Calculated properties

Q: What does ωB97X-D3(BJ) give for the MoI$_{4}$ + SiH(CH$_{3}$)$_{3}$ → MoHI$_{3}$ + SiI(CH$_{3}$)$_{3}$ TS (ligand exchange, gas phase) (via the spin-triplet route)?
A: The bond-breaking Mo···I distance is 2.71 Å, the Mo-I Mayer bond order (breaking bond) is 0.86, the bond-breaking Si···H distance is 1.78 Å, the Si-H Mayer bond order (breaking bond) is 0.29, the Mo···H separation in the nascent bond is 1.71 Å and the Mayer bond order of the forming Mo-H bond is 0.60.